DFT results

Task: estimate the r2SCAN+SOC result for Y$_2$AtCl$_2$ in C2/m, #12.
Answer: valence-band spin-splitting energy 0.00 meV, linear-in-k valence-band spin-splitting parameter 0.00 eV Å, conduction-electron spin splitting 0.00 meV and k-linear conduction-band spin-splitting coefficient 0.00 eV Å

Task: estimate the r2SCAN+SOC result for CaSiTeO$_6$ in P$\bar{3}$1c, #163.
Answer: valence-band spin-splitting energy 0.00 meV, linear-in-k valence-band spin-splitting parameter 0.00 eV Å, conduction-electron spin splitting 0.00 meV and k-linear conduction-band spin-splitting coefficient 0.00 eV Å

Q: What does r2SCAN+SOC give for BaInAlTe$_4$ in P4/nbm, #125?
A: The valence-band spin-splitting energy is 0.00 meV, the linear-in-k valence-band spin-splitting parameter is 0.00 eV Å, the conduction-electron spin splitting is 0.00 meV and the k-linear conduction-band spin-splitting coefficient is 0.00 eV Å.

Q: What does r2SCAN+SOC give for Ga2TeSe2 in Cc?
A: The valence-band spin-splitting energy is 38 meV, the conduction-electron spin splitting is 13 meV and the k-linear conduction-band spin-splitting coefficient is 0.69 eV Å.